## Cs2KNaAu2As2 [Pm]
DFT (r2SCAN) results
electron effective mass: 0.51 m_e

## C₃NH₅Br [P1̄, #2], two-dimensional (2D) nanosheet, 2L
DFT (r2SCAN) results
electron effective mass: 2.36 m_e